Compound	Space group	Case	Functional	Remark	Result	experiment
Hg3 Se1 Te2	P3m1	-	PBE+D3(BJ)	-	computed HOMO-LUMO gap 0.000 eV	-
GaAl2N3	P3m1	(11-20) surface, 6.2 Å film	HSE06@PBE	-	CBM depth below vacuum 3.22 eV	-
Ge6 Si1 Sn3	Cm	neutral interstitial Li atom, 30-atom cell	r²SCAN	-	computed HOMO-LUMO gap 0.000 eV	-
Ga3AsSb2	P3m1	Sn substituting for Ga (next to 1 As and 3 Sb), 1 in 12	PET-OMAD-S (machine-learned potential)	-	energy of substitution 0.56 eV	-
(110)-oriented Heusler LuCu2In surface	-	4.6 Å film	PBE+D3(BJ)	-	DOS near E_F (about ±0.2 eV) 0.576 states/eV per atom	-
CdZnSb3I	Cc	(010) surface, 5.0 Å film	PET-MAD-S 1.6+D3(BJ) (machine-learned potential)	-	E_surf 0.44 J/m2	-
γ-HMnO2	-	F substituting for O (3-fold site), 1 in 16	LDA	doubtful: it includes the strain energy of another functional's geometry	energy of substitution 0.27 eV	-
kesterite-type Cu2ZnGeSe4	-	-	LDA	-	Voigt–Reuss–Hill shear modulus 32.01 GPa; Hill Young's modulus E_H 84.34 GPa; second-order elastic constant C11 103.9 GPa; second-order elastic constant C12 63.73 GPa; second-order elastic constant C13 63.69 GPa	-
SrZn2Ag	P4/mmm	-	SevenNet-l3i5 (machine-learned potential)	-	volume per atom 22.4 Å3/atom	-
(110)-oriented Cs1 I1 surface	Fm-3m	5.4 Å film	PBEsol	-	ionization potential 5.40 eV	Cs1 I1 (Pm-3m): ionisation energy = 6.45 eV (photoelectric threshold)
(001)-oriented CrB-type NiB surface	-	10.4 Å film	PBE	doubtful: it includes the strain energy of another functional's geometry	E_surf 2.44 J/m2	-
Bi1 Sb1 Te3	P2_1/m	-	PBE+D3(BJ)	-	volume per atom 32.6 Å3/atom	-